Calculated properties

| compound | space group | system | method | energy of a vacancy of Nb with the RPA's correction [eV] |
|---|---|---|---|---|
| Nb₂V₂C₃ | C2/m | neutral v_Nb | r²SCAN with the RPA's correction | 5.32 |